Calculated properties

Task: estimate the r2SCAN result for Br2 Hg1 I2 Zr2 (C2/m).
Answer: mean distance from the Zr site to its 8 nearest neighbours 2.956 Å